Simulation summary

MnFe3Al4 (P4/mmm), (104) surface; RPBE; energy of hydrogen adsorption with the revised Perdew–Burke–Ernzerhof (RPBE) functional: -0.50 eV; energy of sulfur adsorption with the revised Perdew–Burke–Ernzerhof (RPBE) functional: -1.77 eV; RPBE adsorption energy of H relative to that of S: 1.27 eV
Sr3Pd3In (Cmcm), (010) surface; RPBE; energy of hydrogen adsorption with the revised Perdew–Burke–Ernzerhof (RPBE) functional: -0.24 eV
ThFe2SiC (Cmcm), (112) surface; RPBE; energy of hydrogen adsorption with the revised Perdew–Burke–Ernzerhof (RPBE) functional: -0.93 eV
Fe3AlSi2 (P4/mmm); RPBE; energy of hydrogen adsorption with the revised Perdew–Burke–Ernzerhof (RPBE) functional: -0.52 eV; adsorption energy of CH3 calculated with the RPBE functional: 0.64 eV; E_ads(H) − E_ads(CH3) (RPBE): -1.16 eV
ScNi4Ge2 (P42/mnm); RPBE; energy of hydrogen adsorption with the revised Perdew–Burke–Ernzerhof (RPBE) functional: -0.55 eV; adsorption energy of CH3 calculated with the RPBE functional: 0.56 eV; E_ads(H) − E_ads(CH3) (RPBE): -1.11 eV
PdGeSb (P21/c), (100) surface; RPBE; energy of hydrogen adsorption with the revised Perdew–Burke–Ernzerhof (RPBE) functional: 0.25 eV
Zr3Mn4Ge4 (Immm), (121) surface; RPBE; energy of hydrogen adsorption with the revised Perdew–Burke–Ernzerhof (RPBE) functional: -0.79 eV; energy of sulfur adsorption with the revised Perdew–Burke–Ernzerhof (RPBE) functional: -2.54 eV; RPBE adsorption energy of H relative to that of S: 1.74 eV
HoRhIn (P-62m), (11-21) surface; RPBE; energy of hydrogen adsorption with the revised Perdew–Burke–Ernzerhof (RPBE) functional: -0.35 eV; adsorption energy of OH calculated with the RPBE functional: -1.44 eV; E_ads(H) − E_ads(OH) (RPBE): 1.09 eV